DFT results

compound & space group & system & functional & remark & result \\
\hline
amorphous SiO2 with 4.1 OH per nm² & - & reaction Ru(PhEt)(Et-chd) → Ru(PhEt)* + Et-chd (Ru(PhEt)(Et-chd) = (1-ethyl-1,4-cyclohexadiene)(ethylbenzene)ruthenium) at a full inhibitor layer of butylphosphonic acid (bound by BuPO3H2 + OH* → PC4H10O3* + H2O; 3.4 per nm²), 1.45 nm² cell, gas at 10 Pa & transition-state theory on optB88-vdW//r²SCAN+rVV10 & not checked against measurements; from a constrained structure, not a true saddle; one patch of a glass that a learned potential made; the constraint may raise the top; the slab has a lower form; the true top may be higher; with estimated vibrations & log10 of the first-order rate constant for reaction of the adsorbed species, in s⁻¹, at 250 °C -26.3 \\
IGZO & P2/m & Al$_{\mathrm{Ga}}$–V$_{\mathrm{Ga}}$ center, Ga and Zn ordered in rows, charge -2, spin 1/2, about Cs symmetry, nucleus: In with 6 O at 2.15 to 2.23 Å, 4.4 Å from the atom with the most spin, mean of 2 alike & PBEsol on HSE06 geometries & the isotropic part lacks core polarization & Fermi contact hyperfine parameter a of ¹¹⁵In -11.5 MHz; b(¹¹⁵In) (A∥ = a + 2b) 0.54 MHz \\
hafnia & Pca2$_1$ & F$_{\mathrm{O}}$–N$_{\mathrm{O}}$ center, in its lowest form at each charge & r²SCAN & its two charges lie on unlike sites or axes; not checked against measurements & transition level ε(2-/0) measured from the VBM 4.84 eV; pressure dependence of the (0/-2) level above E$_V$, d(E$_T$ − E$_V$)/dP 18 meV/GPa; pressure coefficient of the depth of the (0/-2) charge transition level below the conduction band edge -7 meV/GPa \\